Relaxed structures from a DFT study of these cases:
- P on Si's site with added H near the interface of nitrided SiO2 on 4H-SiC(11-20)
- P on Si's site near the interface of nitrided SiO2 on 4H-SiC(11-20)

They can include metastable forms and reference structures, such as a clean host or a free molecule. Learned potentials proposed many of the starting structures, and made any amorphous part.

A periodic cell (C68H5N12O60PSi106, charge +2), relaxed in r2SCAN:
252
Lattice="10.6618 0 0 0 10.0772 0 0.2082 1.0451 27.3764" pbc="T T T"
Si 2.638 0.168 0.586
C 2.729 2.127 0.555
Si 0.954 2.877 0.622
Si 8.021 0.395 0.715
Si 9.956 5.383 0.667
Si 6.2 7.813 0.698
C 6.307 9.686 0.696
Si 6.274 2.85 0.771
N 0.879 4.639 0.847
Si 4.592 5.282 0.764
Si 0.937 7.84 0.759
N 1.009 9.602 0.847
N 7.858 2.146 0.905
N 6.216 4.602 0.893
N 4.628 7.034 0.903
N 10.013 7.132 0.896
C 0.046 2.124 2.127
C 8.938 4.664 2.118
C 7.207 7.168 2.148
C 3.622 9.656 2.124
Si 0.078 0.236 2.158
Si 5.379 0.26 2.188
C 5.352 2.143 2.241
Si 3.587 2.741 2.189
Si 8.918 2.774 2.163
C 3.586 4.638 2.213
Si 1.824 5.27 2.189
Si 7.169 5.281 2.185
C 1.877 7.15 2.214
Si 3.648 7.75 2.195
Si 8.982 7.796 2.169
C 8.966 9.696 2.153
Si 2.723 0.215 3.697
Si 8.073 0.244 3.72
C 2.699 2.114 3.723
C 8.068 2.146 3.747
Si 0.923 2.748 3.708
C 0.938 4.64 3.743
Si 4.498 5.27 3.747
Si 9.825 5.279 3.711
C 9.833 7.179 3.746
Si 0.96 7.79 3.74
Si 6.301 7.794 3.719
C 0.942 9.682 3.736
C 6.29 9.686 3.725
Si 6.276 2.763 3.751
C 6.288 4.656 3.755
C 4.52 7.171 3.762
Si 0.064 0.236 5.267
Si 5.397 0.234 5.258
C 0.054 2.129 5.273
C 5.385 2.129 5.289
Si 3.604 2.747 5.261
Si 8.943 2.757 5.275
C 3.607 4.636 5.286
C 8.942 4.646 5.27
Si 1.83 5.269 5.269
Si 7.168 5.277 5.275
C 1.844 7.166 5.285
C 7.178 7.172 5.274
Si 3.622 7.793 5.274
Si 8.953 7.796 5.271
C 3.618 9.681 5.264
C 8.949 9.684 5.275
C 2.72 2.129 6.821
C 8.052 2.131 6.829
Si 0.944 2.753 6.802
Si 6.275 2.755 6.812
C 0.945 4.641 6.821
C 6.276 4.643 6.825
Si 4.499 5.271 6.809
Si 9.834 5.274 6.799
C 4.507 7.168 6.826
C 9.84 7.168 6.819
Si 0.953 7.793 6.804
Si 6.283 7.793 6.796
C 0.952 9.681 6.825
C 6.282 9.681 6.813
Si 2.725 10.314 6.8
Si 8.06 10.315 6.801
Si 1.833 5.273 8.342
Si 7.169 5.267 8.341
C 7.179 7.163 8.349
Si 3.614 7.796 8.342
Si 8.955 7.792 8.338
Si 5.39 10.315 8.331
C 5.382 2.128 8.364
C 10.718 2.129 8.36
Si 3.606 2.755 8.351
Si 8.941 2.751 8.352
C 3.609 4.644 8.361
C 8.943 4.639 8.357
C 1.842 7.168 8.352
C 3.615 9.684 8.364
C 8.95 9.679 8.357
Si 0.065 10.314 8.354
Si 6.28 7.797 9.843
C 2.716 2.136 9.92
C 8.044 2.126 9.913
Si 6.269 2.743 9.885
Si 0.932 2.754 9.891
C 0.944 4.641 9.897
C 6.271 4.634 9.895
Si 4.499 5.274 9.878
Si 9.83 5.262 9.882
C 4.515 7.175 9.899
C 9.845 7.16 9.888
Si 0.967 7.793 9.874
C 0.958 9.682 9.922
C 6.285 9.679 9.885
Si 2.727 10.32 9.895
Si 8.067 10.313 9.879
C 10.702 2.131 11.444
C 8.929 4.629 11.447
C 3.626 4.664 11.437
Si 7.159 5.232 11.412
Si 1.832 5.268 11.418
C 7.18 7.148 11.407
C 1.866 7.178 11.416
Si 3.636 7.809 11.416
Si 9.005 7.797 11.411
C 8.962 9.682 11.429
Si 5.387 10.303 11.391
C 5.382 2.12 11.458
Si 8.918 2.733 11.452
Si 3.589 2.768 11.451
C 3.614 9.699 11.48
Si 10.736 10.314 11.458
P 6.377 7.695 12.879
C 6.4 9.503 12.851
C 2.656 2.174 13.047
Si 0.873 2.736 13.007
Si 6.255 2.761 12.98
C 0.932 4.642 12.979
C 6.265 4.646 13.009
Si 4.488 5.286 12.981
Si 9.845 5.28 12.954
C 4.64 7.198 13.005
C 9.905 7.173 12.959
Si 1.018 7.813 12.958
Si 8.136 10.278 12.995
Si 2.695 10.369 13.004
C 8.002 2.094 13.059
C 0.956 9.693 13.081
H 5.931 9.571 13.829
N 2.072 7.149 14.214
N 7.295 7.145 14.181
N 10.571 2.012 14.331
N 5.177 2.267 14.316
N 3.475 4.699 14.315
Si 1.861 5.426 14.405
Si 8.951 7.829 14.414
N 9.018 9.581 14.359
Si 3.557 2.979 14.47
C 8.989 4.668 14.539
Si 7.234 5.345 14.455
Si 3.642 7.836 14.502
Si 8.986 2.759 14.553
C 3.569 9.73 14.567
Si 10.615 10.339 14.584
Si 5.033 0.695 14.859
H 2.874 9.941 15.398
O 6.31 10.253 15.636
O 0.898 5.232 15.717
O 9.553 7.107 15.748
H 8.408 2.277 15.825
O 6.458 4.972 15.808
Si 9.947 5.506 15.934
O 4.263 7.337 15.898
O 3.16 2.532 16.003
O 0.469 9.891 16.081
O 4.168 4.69 17.119
Si 6.446 10.025 17.248
Si 5.751 5.056 17.252
Si 3.341 3.342 17.449
O 9.519 5.046 17.41
Si 4.662 7.594 17.455
O 5.169 9.123 17.61
O 7.832 9.339 17.575
Si 0.559 9.985 17.733
O 6.431 1.419 17.832
O 5.862 6.568 17.79
O 0.407 1.464 18.092
O 1.899 3.593 18.079
O 6.425 3.997 18.249
O 1.993 9.456 18.255
O 3.416 7.34 18.43
O 4.238 2.51 18.512
O 10.113 9.152 18.579
Si 5.843 2.582 18.77
Si 0.942 2.667 19.022
Si 9.861 5.022 19.003
Si 8.562 9.28 19.035
O 0.423 6.046 19.302
Si 2.755 8.51 19.346
O 10.31 3.532 19.434
O 7.894 8.017 19.776
O 8.6 5.491 19.904
O 8.269 10.596 19.934
O 3.983 9.278 20.048
O 1.818 2.148 20.262
O 6.322 2.346 20.265
O 1.78 7.911 20.48
Si 0.656 6.786 20.738
Si 8.425 6.863 20.778
Si 7.225 1.201 20.993
O 9.896 7.41 21.214
O 6.161 10.135 21.446
Si 4.575 9.763 21.478
Si 2.357 1.822 21.746
O 3.755 1.03 21.796
O 1.036 5.706 21.88
O 7.454 6.63 22.029
O 8.084 1.949 22.135
O 1.187 0.954 22.458
O 4.308 8.575 22.533
O 2.658 3.156 22.61
O 9.703 4.104 22.637
O 7.022 4.214 22.926
Si 8.346 3.276 23.048
Si 0.195 5.15 23.16
Si 6.841 5.787 23.294
O 5.306 6.295 23.553
Si 4.947 7.872 23.843
O 10.185 6.363 23.958
O 6.399 8.528 24.047
Si 1.028 10.834 24.06
Si 2.33 3.385 24.183
O 1.231 4.551 24.234
O 10.139 10.714 24.423
O 1.919 9.581 24.514
O 8.6 2.79 24.577
O 7.698 5.978 24.663
O 1.652 2.056 24.802
O 8.894 8.257 25.039
O 7.566 10.523 25.01
O 3.619 3.73 25.076
Si 9.106 6.658 25.105
O 4.016 8.214 25.134
Si 8.905 1.328 25.189
Si 7.439 8.933 25.188
Si 2.856 9.165 25.761
Si 4.054 3.986 26.605
O 9.545 6.119 26.569
O 6.914 8.393 26.615
O 3.399 10.484 26.61
O 9.183 1.306 26.778
O 5.604 3.466 26.825
H 0.412 3.609 26.77
O 4.118 5.614 26.836
O 1.893 8.362 26.789
H 5.976 11.078 27.181

A periodic cell (C68H5N12O60PSi106, charge +1, net moment 1 μB), relaxed in r2SCAN:
252
Lattice="10.6618 0 0 0 10.0772 0 0.2082 1.0451 27.3764" pbc="T T T"
Si 2.635 0.172 0.585
C 2.725 2.131 0.552
Si 0.95 2.88 0.621
Si 8.018 0.399 0.711
Si 9.951 5.386 0.665
Si 6.196 7.817 0.697
C 6.304 9.689 0.69
Si 6.27 2.853 0.766
N 0.876 4.642 0.84
Si 4.59 5.287 0.763
Si 0.935 7.843 0.757
N 1.007 9.605 0.842
N 7.855 2.149 0.897
N 6.214 4.605 0.886
N 4.624 7.037 0.898
N 10.011 7.136 0.889
C 0.044 2.126 2.122
C 8.937 4.666 2.112
C 7.206 7.17 2.14
C 3.62 9.658 2.117
C 8.964 9.699 2.146
Si 0.076 0.238 2.156
Si 5.377 0.263 2.185
C 5.35 2.145 2.233
Si 3.585 2.743 2.186
Si 8.915 2.776 2.159
C 3.585 4.64 2.207
Si 1.821 5.272 2.186
Si 7.168 5.283 2.181
C 1.875 7.153 2.208
Si 3.646 7.752 2.193
Si 8.981 7.798 2.165
Si 2.722 0.216 3.695
Si 8.072 0.246 3.717
C 2.697 2.115 3.716
C 8.067 2.148 3.739
Si 0.922 2.749 3.706
Si 6.275 2.764 3.746
C 0.938 4.642 3.736
C 6.288 4.658 3.747
Si 4.497 5.272 3.744
Si 9.825 5.28 3.708
C 9.833 7.181 3.738
Si 0.959 7.791 3.738
Si 6.3 7.796 3.716
C 0.941 9.684 3.73
C 6.289 9.688 3.717
C 4.52 7.173 3.753
Si 0.064 0.236 5.266
Si 5.397 0.235 5.255
C 0.054 2.129 5.265
C 5.385 2.13 5.278
Si 3.604 2.746 5.257
Si 8.943 2.757 5.271
C 3.608 4.636 5.277
C 8.943 4.647 5.262
Si 1.831 5.269 5.266
Si 7.169 5.279 5.272
C 1.845 7.166 5.277
C 7.179 7.173 5.265
Si 3.623 7.793 5.271
Si 8.953 7.796 5.268
C 3.617 9.682 5.255
C 8.949 9.684 5.266
C 2.721 2.127 6.809
C 8.053 2.132 6.818
Si 0.945 2.751 6.8
Si 6.276 2.755 6.805
C 0.947 4.64 6.812
C 6.28 4.644 6.815
Si 4.501 5.27 6.804
Si 9.836 5.274 6.797
C 4.509 7.167 6.813
C 9.841 7.168 6.809
Si 0.955 7.792 6.804
Si 6.284 7.794 6.793
C 0.951 9.68 6.818
C 6.282 9.681 6.803
Si 2.725 10.312 6.798
Si 8.06 10.315 6.8
C 5.386 2.131 8.346
C 10.721 2.126 8.35
Si 8.945 2.75 8.348
Si 3.609 2.751 8.345
C 3.613 4.64 8.347
C 8.947 4.639 8.346
Si 1.837 5.27 8.34
Si 7.174 5.27 8.339
C 1.844 7.165 8.344
C 7.182 7.164 8.34
Si 3.618 7.793 8.335
Si 8.957 7.791 8.335
C 8.95 9.679 8.348
Si 5.39 10.315 8.328
C 3.614 9.682 8.352
Si 0.065 10.31 8.355
Si 6.281 7.8 9.843
C 2.719 2.125 9.902
C 8.051 2.126 9.898
Si 0.94 2.746 9.887
Si 6.274 2.746 9.875
C 0.95 4.635 9.887
C 6.282 4.642 9.886
Si 4.505 5.27 9.87
Si 9.836 5.261 9.879
C 4.517 7.17 9.876
C 9.848 7.159 9.877
Si 0.97 7.786 9.877
C 0.952 9.675 9.918
C 6.283 9.679 9.868
Si 2.726 10.309 9.896
Si 8.063 10.312 9.877
C 5.392 2.119 11.417
C 10.713 2.126 11.434
Si 3.598 2.748 11.439
Si 8.927 2.731 11.445
C 3.635 4.643 11.414
C 8.937 4.632 11.436
Si 7.163 5.245 11.418
Si 1.848 5.255 11.413
C 1.874 7.163 11.414
C 7.183 7.186 11.412
Si 3.646 7.801 11.405
Si 9 7.8 11.401
C 8.945 9.683 11.427
Si 5.393 10.3 11.389
C 3.613 9.684 11.462
Si 10.726 10.307 11.466
Si 9.859 5.277 12.944
C 4.703 7.137 12.883
C 9.898 7.167 12.936
P 6.377 7.774 12.895
C 6.296 9.598 12.945
C 2.675 2.145 13.025
C 8.021 2.095 13.028
Si 0.901 2.723 13
Si 6.259 2.724 12.971
C 0.95 4.63 12.969
C 6.284 4.617 12.995
Si 4.513 5.247 12.962
Si 1.012 7.79 12.954
Si 2.703 10.334 13.013
Si 8.088 10.279 12.996
C 0.948 9.675 13.078
H 4.298 7.535 13.803
N 5.236 2.083 14.247
N 2.017 7.117 14.234
N 7.299 7.153 14.171
N 10.577 2.011 14.314
N 3.526 4.634 14.289
N 9.01 9.575 14.337
Si 1.91 5.377 14.4
Si 7.238 5.351 14.43
Si 8.953 7.826 14.401
Si 5.317 10.386 14.403
Si 8.99 2.756 14.528
Si 3.661 2.869 14.453
C 8.998 4.667 14.53
C 3.559 9.784 14.583
Si 10.596 10.342 14.572
H 3.166 10.504 15.322
Si 2.823 8.202 15.358
O 6.328 10.004 15.586
O 0.928 5.174 15.712
O 9.592 7.098 15.722
H 8.408 2.267 15.795
O 6.447 4.996 15.78
Si 9.981 5.493 15.914
O 3.148 2.557 15.979
O 4.06 7.385 16.071
O 0.397 9.929 16.1
O 4.161 4.705 17.119
Si 5.744 5.066 17.222
Si 6.422 10.002 17.178
Si 3.349 3.338 17.412
O 9.563 5.06 17.409
Si 4.653 7.613 17.575
O 7.817 9.344 17.579
O 6.443 1.432 17.697
O 5.183 9.131 17.734
Si 0.536 9.974 17.744
O 5.866 6.571 17.78
O 0.419 1.446 18.148
O 1.916 3.585 18.078
O 6.436 3.997 18.199
O 1.961 9.405 18.265
O 4.251 2.502 18.47
O 10.094 9.137 18.594
Si 5.862 2.561 18.673
O 3.491 7.349 18.658
Si 0.975 2.67 19.032
Si 9.892 5.033 19.001
Si 8.536 9.271 19.023
O 0.437 6.074 19.327
Si 2.727 8.554 19.426
O 10.352 3.551 19.452
O 7.875 8.008 19.776
O 8.617 5.486 19.898
O 8.27 10.578 19.947
O 3.873 9.449 20.113
O 6.332 2.323 20.178
O 1.866 2.163 20.273
O 1.741 7.964 20.559
Si 0.64 6.809 20.768
Si 8.411 6.855 20.767
Si 7.216 1.212 20.962
O 9.868 7.405 21.241
Si 4.555 9.838 21.523
O 6.146 10.171 21.463
Si 2.365 1.864 21.771
O 3.778 1.108 21.94
O 1.028 5.723 21.907
O 7.431 6.617 22.016
O 8.062 1.979 22.109
O 1.185 0.983 22.459
O 4.301 8.603 22.532
O 2.603 3.221 22.622
O 9.68 4.127 22.645
O 6.994 4.218 22.941
Si 8.325 3.288 23.039
Si 10.836 5.167 23.173
Si 6.822 5.796 23.29
O 5.288 6.31 23.55
Si 4.936 7.889 23.834
O 10.166 6.386 23.963
O 6.393 8.536 24.04
Si 1.02 10.85 24.056
Si 2.296 3.413 24.2
O 1.185 4.566 24.274
O 10.129 10.722 24.414
O 1.908 9.595 24.512
O 8.585 2.794 24.566
O 7.679 5.996 24.66
O 1.637 2.068 24.811
O 8.883 8.271 25.049
O 7.553 10.533 25.007
O 3.597 3.749 25.079
Si 9.087 6.671 25.109
O 4.009 8.228 25.128
Si 8.894 1.335 25.181
Si 7.426 8.943 25.185
Si 2.849 9.178 25.756
Si 4.046 3.994 26.606
O 9.529 6.124 26.57
O 6.896 8.399 26.607
O 3.395 10.494 26.603
O 9.177 1.311 26.768
O 5.598 3.473 26.817
H 0.409 3.611 26.769
O 4.114 5.622 26.833
O 1.89 8.37 26.782
H 5.974 11.081 27.176

A periodic cell (C68H5N12O60PSi106, charge +1, net moment 1 μB), relaxed in r2SCAN:
252
Lattice="10.6618 0 0 0 10.0772 0 0.2082 1.0451 27.3764" pbc="T T T"
Si 2.636 0.174 0.588
C 2.726 2.135 0.555
Si 0.951 2.885 0.624
Si 8.018 0.404 0.714
Si 9.953 5.39 0.67
Si 6.2 7.82 0.704
C 6.305 9.693 0.694
Si 6.271 2.858 0.773
N 0.878 4.647 0.846
Si 4.59 5.291 0.769
Si 0.934 7.847 0.763
N 1.006 9.609 0.844
N 7.855 2.155 0.902
N 6.214 4.61 0.893
N 4.626 7.043 0.902
N 10.009 7.14 0.895
C 0.043 2.132 2.124
C 8.935 4.672 2.117
C 3.619 9.664 2.121
Si 0.075 0.244 2.159
Si 5.376 0.268 2.189
C 5.349 2.151 2.239
Si 3.584 2.749 2.191
Si 8.914 2.782 2.164
C 3.584 4.646 2.213
Si 1.821 5.278 2.193
Si 7.167 5.289 2.189
C 1.874 7.159 2.215
C 7.205 7.176 2.152
Si 3.646 7.758 2.198
Si 8.979 7.803 2.173
C 8.963 9.705 2.15
Si 2.719 0.223 3.698
Si 8.07 0.252 3.723
C 2.695 2.122 3.72
C 8.065 2.155 3.743
Si 0.919 2.756 3.709
C 0.935 4.649 3.741
Si 9.822 5.287 3.715
C 9.829 7.188 3.747
Si 0.957 7.798 3.744
Si 6.297 7.803 3.726
C 0.939 9.691 3.733
C 6.287 9.695 3.723
Si 6.272 2.771 3.752
C 6.285 4.665 3.755
Si 4.494 5.279 3.751
C 4.517 7.179 3.761
Si 0.06 0.244 5.269
Si 5.394 0.243 5.26
C 0.05 2.138 5.268
C 5.382 2.138 5.284
Si 3.6 2.755 5.262
Si 8.939 2.765 5.276
C 3.603 4.645 5.284
C 8.938 4.655 5.269
Si 1.826 5.277 5.273
Si 7.164 5.287 5.281
C 1.84 7.175 5.284
C 7.174 7.181 5.28
Si 3.618 7.801 5.278
Si 8.948 7.804 5.278
C 3.614 9.69 5.257
C 8.945 9.693 5.272
C 2.716 2.137 6.813
C 8.048 2.14 6.822
Si 0.94 2.761 6.803
Si 6.271 2.764 6.811
C 0.94 4.649 6.818
C 6.273 4.654 6.825
Si 4.494 5.28 6.813
Si 9.829 5.283 6.806
C 4.501 7.176 6.823
C 9.832 7.178 6.823
Si 0.947 7.801 6.811
Si 6.277 7.802 6.809
C 0.946 9.69 6.818
C 6.278 9.689 6.808
Si 2.721 10.321 6.797
Si 8.055 10.324 6.806
Si 3.602 2.763 8.35
Si 1.826 5.282 8.347
Si 3.607 7.804 8.345
C 3.609 9.693 8.349
Si 5.386 10.324 8.332
C 5.38 2.14 8.351
C 10.714 2.137 8.35
Si 8.939 2.759 8.353
C 8.938 4.649 8.354
C 3.604 4.652 8.355
Si 7.165 5.279 8.351
C 1.831 7.177 8.353
C 7.172 7.174 8.364
Si 8.947 7.802 8.351
C 8.945 9.689 8.355
Si 10.721 10.321 8.354
C 2.711 2.142 9.905
C 8.044 2.134 9.902
Si 0.93 2.761 9.888
Si 6.269 2.757 9.879
C 0.936 4.651 9.891
C 6.271 4.654 9.897
Si 4.493 5.282 9.88
Si 9.82 5.276 9.89
C 4.507 7.18 9.89
C 9.821 7.173 9.903
Si 0.948 7.801 9.887
Si 6.269 7.809 9.87
C 0.945 9.689 9.91
C 6.284 9.686 9.873
Si 2.718 10.324 9.885
Si 8.063 10.318 9.888
C 5.385 2.131 11.418
C 10.703 2.141 11.431
Si 8.919 2.741 11.447
Si 3.592 2.765 11.443
C 8.919 4.643 11.444
C 3.619 4.662 11.424
Si 1.829 5.277 11.417
Si 7.145 5.254 11.436
C 1.852 7.183 11.413
Si 3.612 7.814 11.402
Si 8.975 7.809 11.446
C 3.615 9.7 11.433
C 8.946 9.689 11.444
Si 5.389 10.313 11.38
C 7.145 7.19 11.481
Si 10.732 10.323 11.459
C 9.9 7.15 12.935
P 6.271 7.797 12.922
C 6.291 9.617 12.944
C 8.012 2.106 13.025
C 2.679 2.154 13.028
Si 0.899 2.734 12.996
Si 6.252 2.74 12.966
C 0.934 4.631 12.966
C 6.254 4.631 13.004
Si 4.477 5.273 12.979
Si 9.844 5.275 12.956
C 4.58 7.196 12.974
Si 1.014 7.818 12.988
C 0.974 9.712 13.043
Si 8.091 10.285 13.008
Si 2.715 10.352 12.974
N 2.067 7.089 14.212
N 7.12 7.129 14.242
N 10.6 2.04 14.318
N 5.237 2.109 14.254
N 3.505 4.626 14.306
Si 7.212 5.311 14.449
Si 1.883 5.363 14.401
N 9.031 9.674 14.369
Si 5.338 10.431 14.381
Si 8.997 2.745 14.523
Si 3.65 2.865 14.465
C 8.975 4.658 14.528
Si 3.605 7.833 14.477
Si 9.556 8.018 14.519
C 3.642 9.688 14.462
Si 10.663 10.36 14.572
H 6.848 7.581 15.116
H 3.129 10.042 15.367
O 6.346 10.017 15.564
O 0.891 5.178 15.704
H 8.419 2.256 15.792
O 6.46 4.961 15.824
O 9.509 7.042 15.834
Si 9.941 5.446 15.938
O 4.26 7.343 15.878
O 3.15 2.525 15.989
O 0.503 9.997 16.109
O 4.144 4.687 17.123
Si 6.398 10.02 17.163
Si 5.723 5.056 17.251
Si 3.328 3.319 17.416
O 9.533 4.958 17.419
Si 4.631 7.615 17.438
O 5.133 9.137 17.634
O 7.774 9.337 17.582
O 6.409 1.444 17.692
Si 0.545 10.016 17.749
O 5.831 6.579 17.772
O 1.891 3.574 18.075
O 0.351 1.47 18.183
O 6.399 4.004 18.257
O 1.972 9.493 18.301
O 3.384 7.355 18.418
O 4.223 2.495 18.493
O 10.086 9.138 18.54
Si 5.831 2.555 18.698
Si 9.866 5.011 19.008
Si 8.538 9.27 19.005
Si 0.954 2.676 19.053
O 0.407 6.069 19.286
Si 2.743 8.521 19.35
O 10.349 3.558 19.515
O 7.888 8.008 19.771
O 8.599 5.485 19.904
O 8.278 10.577 19.93
O 3.972 9.273 20.068
O 6.309 2.284 20.193
O 1.861 2.159 20.275
O 1.776 7.91 20.491
Si 0.646 6.79 20.727
Si 8.42 6.86 20.769
Si 7.219 1.183 20.961
O 9.888 7.405 21.222
Si 4.581 9.754 21.484
O 6.168 10.119 21.456
O 3.772 1.022 21.831
Si 2.382 1.824 21.755
O 1.026 5.699 21.866
O 7.449 6.627 22.026
O 8.06 1.958 22.105
O 1.197 0.967 22.463
O 4.31 8.567 22.543
O 2.682 3.158 22.624
O 9.686 4.107 22.631
O 7.007 4.213 22.923
Si 8.331 3.272 23.028
Si 0.185 5.147 23.145
Si 6.839 5.786 23.29
O 5.304 6.291 23.564
Si 4.945 7.868 23.851
O 10.186 6.36 23.955
O 6.399 8.52 24.058
Si 1.033 10.841 24.062
Si 2.329 3.39 24.186
O 1.217 4.543 24.221
O 10.143 10.718 24.424
O 1.92 9.585 24.516
O 8.588 2.783 24.557
O 7.701 5.973 24.659
O 1.656 2.059 24.811
O 8.896 8.254 25.038
O 7.568 10.518 25.007
O 3.611 3.747 25.083
Si 9.108 6.654 25.101
O 4.014 8.214 25.142
Si 8.902 1.329 25.182
Si 7.442 8.929 25.193
Si 2.856 9.17 25.765
Si 4.05 3.997 26.611
O 9.546 6.121 26.568
O 6.922 8.396 26.623
O 3.398 10.49 26.61
O 9.176 1.318 26.771
O 5.601 3.477 26.824
H 0.414 3.619 26.768
O 4.116 5.625 26.839
O 1.889 8.368 26.79
H 5.973 11.083 27.179
